## clean copper (100) surface, ordered monolayer of the carboxylic acid C5H10O2 (R-COOH → RCOO* + ½ H2, R = butyl), 5.26 molecules per nm², 2 per cell
optB88-vdW on rev-vdW-DF2 geometries results
remark: this kind of calculation missed its lab check; such changes were mostly too negative; noisy by about 0.05 eV
work function shift relative to the uncoated surface: -0.85 eV

## bare monoclinic HfO2(001), ordered monolayer of the phosphonic acid C10H6F17O3P (R-PO(OH)2 → RPO3H* + H*, R = 1H,1H,2H,2H-perfluorodecyl, H* on a surface anion), 2.53 molecules per nm², 2 per cell
optB88-vdW on rev-vdW-DF2 geometries results
remark: this kind of calculation missed its lab check; such changes were mostly too negative; protons moved, so the layer isn't quite the equation's product; includes a rearrangement of the surface
work function shift relative to the uncoated surface, from the vacuum potential step in the absence of band bending: -0.64 eV